Crystal & Space group & Case & Functional & Remark & Ionization potential [eV] & observed \\
\hline
Sc2Ge2S5 & P-3m1, no. 164 & sheet, 2 ML & r2SCAN+rVV10 & - & 6.14 & - \\
beta-Bi2O3 & - & (0 0 1) surface, 8.3 Å thick layer & r2SCAN+rVV10 & - & 6.51 & - \\
mercury zinc sulfide HgZn3S4 & Cm, no. 8 & (0 1 0) surface, 5.9 Å thick layer & HSE06@PBE & - & 6.82 & - \\
WSSe & P-3m1, no. 164 & sheet, 2 ML & LDA & - & 4.47 & - \\
low cristobalite (SiO2) & - & (0 0 1) surface, 8.8 Å thick layer & HSE & - & 9.29 & SiO2 (amorphous): ionisation energy = 9.4 eV \\
SnPt2S2Se4 & C2, no. 5 & sheet, layer count 1 & r²SCAN & - & 6.27 & - \\
Al3BAs4 & R3m & (11-20) surface, 5.8 Å film & HSE & - & 5.02 & - \\
AuAsTe2 & P3m1, no. 156 & (11-20) surface, 7.0 Å thick layer & GGA-PBEsol & - & 4.65 & - \\
MgTaNbO6 & P-421m & (100) surface, 9.5 Å film & BLYP & - & 7.79 & - \\
calcium telluride CaTe & - & (110) film, ~9 Å thick, outermost Ca replaced by Mg & GGA-PBE & - & 5.07 & - \\
scandium aluminum gallium nitride ScAlGaN3 & C2/c, no. 15 & (0 1 0) surface, 13.9 Å thick layer & r²SCAN & - & 4.31 & - \\
zuktamrurite (FeP2) & - & (0 1 0) surface, 11.3 Å thick layer & r²SCAN & doubtful & 5.46 & - \\
CuPt-ordered InGaP2 & R3m & (11-20) surface, 8.0 Å film & PBE0@PBE & - & 6.05 & - \\
ZnGePAs & R3m & (11-20) surface, 4.0 Å film & GGA-PBE & - & 5.52 & - \\
alpha-MgCl2 & R-3m, no. 166 & sheet, layer count 1 & r2SCAN+D4 & - & 8.63 & - \\
SnGeO4 & P-421m, no. 113 & (1 0 0) surface, 9.2 Å thick layer & PBE0@PBE & - & 9.81 & - \\
Zn2NCl & R3m, no. 160 & sheet, layer count 1 & HSE & doubtful & 4.72 & - \\
magnesium zinc oxide MgZnO2 & R-3m, no. 166 & (11-20) surface, 6.1 Å thick layer & PBE+D3(BJ) & - & 4.91 & - \\
magnesium telluride MgTe & - & (10-10) film, ca. 7 Å thick & GGA-PBE & - & 5.64 & - \\
bridgmanite (MgSiO3) & Pnma, no. 62 & (0 0 1) surface, 7.1 Å thick layer & LDA & - & 6.98 & - \\
AlB2N3 & I-4m2 & (100) surface, 8.1 Å film & HSE06@PBE & - & 6.38 & - \\
Hf4SeS7 & - & sheet & HSE & - & 6.69 & - \\
Sc5InN6 & C2/m & (100) surface, 9.5 Å film & GGA-PBE & - & 3.12 & - \\
Mg2Cd2HgTeSe4 & C2, no. 5 & (1 0 0) surface, 19.4 Å thick layer & r²SCAN & doubtful: the cells may differ in a second way, such as a distortion that only some of them made, so their differences needn't come from the stated change & 5.83 & - \\